MoW$_2$C$_3$ (space group Cm, monoclinic) was studied in PET-OMat-S (machine-learned potential), where its bulk elastic modulus equals 366 GPa.
Within r²SCAN+D3(BJ)-ATM, In$_2$Zn$_2$CdO$_6$ (space group R3m, rhombohedral) ((11$\bar{2}$0) in-plane biaxial strain of -1.5%) is found to have a cell volume per atom of 13.2 Å3/atom.
GaAlNP (space group P2221) was studied in DFT-PBEsol (remark: without LO-TO splitting), where its maximum zone-center phonon frequency (no LO-TO splitting) equals 549 1/cm.
Within optB88-vdW, Zr4CuPd3Al4 (space group P2/m) (remark: doubtful: it includes the strain energy of another functional's geometry) is found to have a ΔE$_{mix}$ vs. Imma ZrCuAl and Imma ZrPdAl of 2.475 meV per atom.